DFT results

AcPtSn2 (space group Cmcm) was studied in r²SCAN, where its R(450 nm) equals 47 %, its R(550 nm) equals 48 %, its R(633 nm) equals 49 % and its R(650 nm) equals 49 %.
Within r²SCAN, SrLaAg2 (space group Amm2) is found to have a R(450 nm) of 46 %, a R(550 nm) of 49 %, a R(633 nm) of 51 % and a R(650 nm) of 54 %.
V4Al5 (space group I4/mmm) was studied in r²SCAN, where its R(450 nm) equals 55 %, its R(550 nm) equals 56 %, its R(633 nm) equals 53 % and its R(650 nm) equals 52 %.
Within r²SCAN, SrCa2Mg (space group P4mm) is found to have a R(450 nm) of 52 %, a R(550 nm) of 62 %, a R(633 nm) of 70 % and a R(650 nm) of 71 %.
Ra2PtScO6 (space group Fm-3m) was studied in r²SCAN, where its R(450 nm) equals 16 %, its R(550 nm) equals 14 %, its R(633 nm) equals 11 % and its R(650 nm) equals 10 %.
PuOs2 (space group Fd-3m) was studied in r²SCAN, where its R(450 nm) equals 60 %, its R(550 nm) equals 65 %, its R(633 nm) equals 71 % and its R(650 nm) equals 72 %.
Within r²SCAN, Ti3MoAl (space group Cmcm) is found to have a R(450 nm) of 52 %, a R(550 nm) of 58 %, a R(633 nm) of 60 % and a R(650 nm) of 61 %.
Within r2SCAN+rVV10, BaCaPd (space group Pmma) is found to have a R(450 nm) of 45 %, a R(550 nm) of 48 %, a R(633 nm) of 50 % and a R(650 nm) of 52 %.
SrAu3 (space group Pnma) was studied in r²SCAN, where its R(450 nm) equals 44 %, its R(550 nm) equals 50 %, its R(633 nm) equals 58 % and its R(650 nm) equals 59 %.
V2MoRh (space group P4/mmm) was studied in r²SCAN, where its R(450 nm) equals 60 %, its R(550 nm) equals 64 %, its R(633 nm) equals 67 % and its R(650 nm) equals 68 %.
Within r²SCAN, B2 ZrPd (space group Pm-3m) is found to have a R(450 nm) of 22 %, a R(550 nm) of 67 %, a R(633 nm) of 76 % and a R(650 nm) of 75 %.
Within r²SCAN, Ca2Mg6In3 (space group P-62m) is found to have a R(450 nm) of 62 %, a R(550 nm) of 63 %, a R(633 nm) of 65 % and a R(650 nm) of 67 %.
ScNi3Zn2 (space group P6/mmm) was studied in r²SCAN, where its R(450 nm) equals 51 %, its R(550 nm) equals 55 %, its R(633 nm) equals 67 % and its R(650 nm) equals 69 %.
Within r2SCAN+rVV10, CaZnBi2 (space group P4/nmm) is found to have a R(450 nm) of 60 %, a R(550 nm) of 49 %, a R(633 nm) of 40 % and a R(650 nm) of 39 %.
Within r2SCAN+rVV10, CaAuBi2 (space group P4/nmm) is found to have a R(450 nm) of 57 %, a R(550 nm) of 62 %, a R(633 nm) of 59 % and a R(650 nm) of 59 %.
Within r²SCAN, La4YAg (space group P4/mmm) is found to have a R(450 nm) of 60 %, a R(550 nm) of 63 %, a R(633 nm) of 63 % and a R(650 nm) of 64 %.